Simulation summary

r²SCAN+rVV10 run on monoclinic BiGa2AlSe6 (C2/c, no. 15) finished: frequency of the highest phonon mode = 402 cm⁻¹, highest LO phonon frequency at Γ = 402 cm⁻¹, ⟨ωph⟩ = 156 cm⁻¹, ΘD from the first moment of the phonon DOS = 300 K, maximum phonon gap = 56 cm⁻¹, ZPE = 29.0 meV per atom
r2SCAN meta-GGA run on tetragonal B2CS (I-42d, no. 122) finished: ΔEf = -0.23 eV atom⁻¹